## PdPtHfMg(110) surface in F-43m, cubic, 6.8 Å thick film
r²SCAN results
electronic DOS in a window of about ±0.2 eV centered on the Fermi energy: 0.606 states/eV per atom

## BaRh2In9 in P6/mmm, Cd substituting for In (10-fold site), 1 in 18
r²SCAN results
energy of substitution: 0.07 eV

## Fe3CrNb2 in R-3m, rhombohedral
GGA-PBEsol results
electronic DOS in a window of about ±0.4 eV centered on the Fermi energy: 1.333 states/eV per atom

## Ni2ScP2(100) surface in I4/mmm, tetragonal, 7.4 Å thick film
HSE03 results
workfunction: 4.24 eV

## CoPdO3 in R-3, neutral Co-on-Pd antisite, 40-atom cell
r²SCAN results
remark: doubtful: the cells may be in different spin or electronic states, so their differences needn't come from the stated change
electronic DOS in a window of about ±0.4 eV centered on the Fermi energy: 0.422 states/eV per atom
net spin magnetisation per cell: 9 μB

## NiRh5S8 in I-4m2, tetragonal, neutral Rh-site vacancy (V_Rh) (4-fold site), 28-atom host supercell
LDA results
electronic DOS in a window of about ±0.4 eV centered on the Fermi energy: 0.675 states/eV per atom

## VHfSi2O7 in C2, monoclinic, N atom occupying an O lattice site (N_O) (site 1 of 4), on 1 of 21 sublattice sites
GGA-PBEsol results
net spin magnetisation per cell: 8 μB
largest local magnetic moment (spin contribution): 2.096 μB

## Mg3ZnV2O8 in R-3m
GGA-PBEsol results
atomic volume: 10.4 Å³/atom

## NiLaGe3 in I4mm, tetragonal
GGA-PBEsol results
atomic volume: 18.3 Å³/atom

## Al3Cu2NiZr3 in P31m, trigonal, Zn atom occupying a Cu lattice site (Zn_Cu), on 1 of 6 sublattice sites
GGA-PBEsol results
electronic DOS in a window of about ±0.4 eV centered on the Fermi energy: 0.524 states/eV per atom

## Ag2AuPt(110) surface in Pmm2, orthorhombic, 6.9 Å thick film
GGA-PBEsol results
electronic DOS in a window of about ±0.2 eV centered on the Fermi energy: 0.355 states/eV per atom

## Ti2AgAl3 in R-3m, Si substituting for Al, 1 in 12
HSE results
energy of substitution: 0.18 eV

## In5N2P3 in Cm, monoclinic
optB88-vdW results
remark: doubtful: it includes the strain energy of another functional's geometry
E_form: -0.10 eV atom⁻¹

## Au8Pd3 in C2/m, monoclinic, Ag atom occupying an Au lattice site (Ag_Au) (site 3 of 4), on 1 of 24 sublattice sites
MACE-MPA-0 (machine-learned potential) results
energy of substitution: -0.05 eV

## Ru2Ir in P-3m1, (10-10) surface, 7.0 Å film
r²SCAN results
workfunction: 5.02 eV

## Sn3GeS4Se4, neutral S-on-Se antisite (S_Se) (site 3 of 4) in a sheet, 36-atom host supercell
HSE results
conduction band minimum below the vacuum level: 5.26 eV

## InSiTe3 in P-31m, trigonal
r2SCAN+D3(BJ) results
computed largest spacing between adjacent energy levels near the Fermi level: 0.642 eV
computed energy gap between occupied and unoccupied states: 0.642 eV

## Bi4Ag3PdBa2 in P-4m2, tetragonal
GGA-PBEsol results
electronic DOS in a window of about ±0.4 eV centered on the Fermi energy: 0.412 states/eV per atom

## RbCl2 in I4/mmm, tetragonal, Se atom occupying a Cl lattice site (Se_Cl) (6-fold site), on 1 of 20 sublattice sites
HSE results
remark: doubtful: the cell's symmetry or starting geometry may have kept it from a lower structure
computed energy gap between occupied and unoccupied states: 1.075 eV

## Ni4Pt3Fe2 in C2/m, monoclinic
GGA-PBEsol results
magnetic moment per atom: 1.04 μ_B/atom

## NbW3S3Se5 in P3m1, P substituting for S (site 1 of 3), 1 in 9
rVV10 results
energy of substitution: 1.66 eV

## FeLiCs2Cl6(110) surface in Fm-3m, cubic, 14.1 Å thick film
HSE results
remark: not the ground state
conduction band minimum below the vacuum level: 4.81 eV

## Zn2PdHf in F-43m, cubic
r²SCAN results
atomic volume: 15.7 Å³/atom

## Au14AgAl in P4/mmm
vdW-DF2 results
electronic DOS in a window of about ±0.4 eV centered on the Fermi energy: 0.285 states/eV per atom

## Sn2AgTeSe3 in R-3m, rhombohedral, neutral Sn-on-Te antisite (Sn_Te), pure-element reservoirs, 28-atom supercell
HSE results
remark: doubtful: it includes the strain energy of another functional's geometry
energy of formation: 0.58 eV

## Ga2SSe2 in Cm
HSE12s results
computed band gap: 1.67 eV

## AlTi3C in R-3m, rhombohedral, Re atom occupying an Al lattice site (Re_Al), on 1 of 7 sublattice sites
r²SCAN results
a-axis length: 5.889 angstrom
lattice constant c: 7.217 angstrom
mean dopant-site bond length (CN = 12): 2.886 angstrom
lattice volume change on a per-atom basis: -0.130 %

## silicon diphosphide, Ge atom occupying a P lattice site (Ge_P) (site 2 of 4) in a sheet, on 1 of 32 sublattice sites
PBEsol+D3 results
net spin magnetisation per cell: 0.999 μB
largest local magnetic moment (spin contribution): 0.117 μB

## PbPdF6 in R-3m, rhombohedral, neutral H at an interstitial site (H_i), pure-element reservoirs, 32-atom supercell
GGA-PBEsol results
energy of formation: -0.30 eV

## Ba2H3I(11-20) surface in P-3m1, trigonal, 6.7 Å thick film
HSE results
conduction band minimum below the vacuum level: 0.92 eV

## Au14MnMg in P4/mmm, tetragonal, neutral H at an interstitial site (H_i), 32-atom host supercell
r²SCAN results
electronic DOS in a window of about ±0.4 eV centered on the Fermi energy: 0.291 states/eV per atom
spin polarization around the Fermi energy: -8.36 %
net spin magnetisation per cell: 9.189 μB
largest local magnetic moment (spin contribution): 4.451 μB

## GaIn2Sc2N5 in R3m, rhombohedral, neutral Ga-on-In antisite (Ga_In) (site 1 of 2), pure-element reservoirs, 30-atom supercell
LDA results
remark: doubtful: it includes the strain energy of another functional's geometry
energy of formation: -0.37 eV